Ge₃Si₆C [Cm, monoclinic], under uniaxial strain of +3% in the [001] direction, other dimensions fixed; HISS; calculated Eg^dir: 1.267 eV; energy difference ΔE with respect to the unstrained lattice: 12.27 meV per atom; σ_uniaxial (tensile > 0): 6.934 GPa
PdO2 [R-3m]; r2SCAN+rVV10 (remark: doubtful); harmonic mean of the directional hole effective masses: 3.303 m_e
InSbGeTe₄ [R3m, rhombohedral], (0001) biaxial strain, ε = +2%; LDA; energy difference ΔE with respect to the unstrained lattice: 4.682 meV per atom; mean in-plane normal stress in the tension-positive convention: 1.294 GPa
Sc₂AlN₃ [P3̄m1, trigonal], (0001) biaxial strain, ε = -1.5%; PBEsol; cell volume per atom: 10 Å^3/atom
Sr2GeN2F2 [P-3m1]; r2SCAN; cell volume per atom: 19 Å^3/atom
LuSnSbTe4 [R3m]; HSE06; electron effective mass m*: 0.22 m_e
Ti₂VAg [P4₂/mmc, tetragonal]; PBEsol; C33: 294.5 GPa; C44: 62.16 GPa; polycrystalline Poisson's ratio ν (Hill average): 0.295; longitudinal sound velocity vl (polycrystalline): 5.960 km s⁻¹; vt (polycrystal): 3.216 km s⁻¹; Debye temperature from elastic wave velocities: 429.9 K
Co₂Al₂Si [P3̄m1, trigonal], uniaxial strain ε = -1% along [0001]; HISS; cell volume per atom: 12 Å^3/atom